First-principles data

Compound & System & Functional & Remark & ¹¹⁵In nuclear quadrupole coupling constant (C_Q) [MHz] & Quadrupole asymmetry parameter η \\
\hline
non-crystalline In-Zn oxide of metal composition In:Zn = 2:1 & In atom (bonded to 5 O at 2.04 to 2.22 Å), defect-free quenched configuration #6 & DFT-r2SCAN & such values missed their lab check, which had only other elements; a learned potential made the glass; the sign means little, as η is near 1 & -108 & 0.92 \\